{"formula": "H-terminated Ge(001)-(2×1) except at the reaction site", "case": "reaction SiH3Cl(g) → SiH2Cl* + H* (dissociative adsorption) at the two atoms of one dimer (bare Ge and bare Ge), cell cross-section 2.56 nm² parallel to the surface", "xc": "r2SCAN+rVV10", "remark": "not checked against measurements", "adsorption energy of the reactant before it reacts (negative values mean binding) [eV]": -0.40, "reaction energy ΔE, separated reactants → product [eV]": -1.76}
{"formula": "Cl-terminated Si(001)-(2×1)", "case": "reaction Si2H6(g) + Cl* → SiH3* + SiH3Cl(g) (exchange with a surface group; the two bonds swap partners) at a surface Ge atom next to Ge, cell cross-section 2.36 nm² parallel to the surface", "xc": "r2SCAN+rVV10", "remark": "not checked against measurements", "adsorption energy of the reactant before it reacts (negative values mean binding) [eV]": -0.21, "overall reaction energy, from separated reactants to separated products [eV]": -0.71, "energy of reaction from isolated reactants to adsorbed products, before any product desorbs [eV]": -0.58}
{"formula": "bare AlN(10-10)", "case": "reaction SiMe3(NMe2) → SiMe3* + NMe2* (dissociative adsorption), 0.93 nm² cell", "xc": "rev-vdW-DF2//r2SCAN+rVV10", "remark": "not checked against measurements", "adsorption energy of the reactant before it reacts (negative values mean binding) [eV]": -1.73, "reaction energy ΔE, separated reactants → product [eV]": -2.35}
{"formula": "clean InP(110)", "case": "reaction MoO2Cl2 → MoO2Cl* + Cl* (dissociative adsorption), cell cross-section 1.47 nm² parallel to the surface", "xc": "r2SCAN+rVV10", "remark": "not checked against measurements", "adsorption energy of the reactant before it reacts (negative values mean binding) [eV]": -1.60, "reaction energy ΔE, separated reactants → product [eV]": -2.01}